crystal  space group  system  method  remark  result
dimerized Si(100) (2×1) with a single Br chemisorbed on every dimer atom  -  one impact of a neutral 35 eV Ar atom, θ = 0°, impact point 0.1 Å from the topmost atom, Br, trajectory 0.10 Å from Br sitting 2.1 Å above the top and 0.70 Å from top-level Si, T = 0 K  r²SCAN molecular dynamics  not checked against measurements; one trajectory, not a mean  kinetic energy of the reflected Ar 6.12 eV; share of its energy that the reflected Ar keeps 17.5 %; exit angle of the reflected Ar (from the normal) 14 degrees; scattering angle of the reflected Ar (from its incident direction) 166 degrees
[Fe(C10H12N2O8)(OH)]²⁻ dianion in the aqueous phase  -  distorted pentagonal bipyramidal, sextet, ligand bound by 2 amine N and 4 carboxyl O; ligand, in any protonation state: ethylenediaminetetraacetate  ωB97M-V/SMD//B3LYP-D4 with no outer waters  -  HOMO energy -9.211 eV; LUMO energy (may be a diffuse state) -0.283 eV; continuum solvation energy -782.1 kJ/mol; dipole moment (about the center of mass) 20.73 D
monoclinic zirconia  P2_1/c  nitrogen–calcium defect pair (N_{O}–Ca_{Zr}), charge +2, spin 1/2, on the O site with 3 Zr at a mean 2.09 Å, about C1 symmetry, nucleus: O with 1 N at 1.33 Å, 2 Zr at 2.22 to 2.49 Å and 1 Ca at 2.30 Å, 1.33 Å from the atom with the most spin  DD-PBE0 on HSE06 geometries  -  isotropic ¹⁷O hyperfine coupling a -17.1 MHz; axial ¹⁷O hyperfine coupling b (A∥ = a + 2b) -32.8 MHz; quadrupole coupling eQVzz/h of ¹⁷O -11.7 MHz; net spin on the atom (in its Voronoi cell) 0.178 electrons
fluorinated wurtzite ZnO(0001), with 5.6 bridging F per nm²  -  recoil ejection of F from the surface, single trajectory, F bonded to 3 Zn atoms of the slab and 0.01 Å lower than the highest atom, given 5.553 eV of kinetic energy along the outward normal, 1.08 nm² supercell, T = 0 K  r²SCAN molecular dynamics  the fragment may still share charge with the slab where its flight was stopped  kinetic energy of the F along the normal (at 7.32 fs) 4.87 eV; kinetic energy of the F along the normal (at 15.45 fs) 3.66 eV; kinetic energy of the F along the normal (at 23.26 fs) 2.75 eV; kinetic energy of the F along the normal (at 34.26 fs) 1.97 eV; kinetic energy of the F along the normal (at 46.98 fs) 1.55 eV
hexagonal titanium silicon carbide (Ti3SiC2)  P6_3/mmc  silver diffusion via vacancies, replacing silicon, with a silicon-site vacancy as its partner  PBEsol on r²SCAN geometries  not checked against measurements; activation energies built on it missed their lab check  migration barrier (within the (001) plane) 0.72 eV; top of the highest hop in which the guest moves (above the lowest guest-vacancy pair) 0.46 eV
C  Fd-3m  S on C's site next to a vacancy of C, charge -1, spin 1/2, about D3d symmetry, nucleus: C with 4 C at 1.54 to 1.56 Å, 3.13 Å from the atom with the most spin, mean of 6 alike  DD-PBE0 on HSE06 geometries  -  isotropic ¹³C hyperfine coupling a 8.37 MHz; axial ¹³C hyperfine coupling b (A∥ = a + 2b) 2.05 MHz; net spin on the atom (in its Voronoi cell) 0.017 electrons
wurtzite-phase Al0.86B0.14N (0001) layer between two grounded N-terminated TaN (111) contacts  -  8 cation planes, ordered alloy with zigzag chains of the minority cation, rock-salt TaN strained to the film, single domain, planes counted from the interface the polarization points away from  r²SCAN+rVV10  not checked against measurements; an electrode reconstructed; an interface reacted  density of states at the Fermi level in cation plane 7 0.00097 per eV per cation; density of states at the Fermi level in cation plane 8 0.0044 per eV per cation
rhombohedral perovskite lanthanum aluminate  -  zinc in an interstitial position (Zn_{i}), dopant-favourable growth limit, μ_Zn − μ_Zn(elemental) = 0 eV  r²SCAN with HSE06 band edges  a lower state may be missing; not checked against measurements  formation energy with Fermi level at valence band top (charge +2) 0.30 eV; formation energy with Fermi level at valence band top (charge +1) 4.60 eV; formation energy with Fermi level at valence band top (charge 0) 9.38 eV; formation energy with Fermi level at valence band top (charge -1) 14.34 eV; formation energy with Fermi level in mid gap 5.62 eV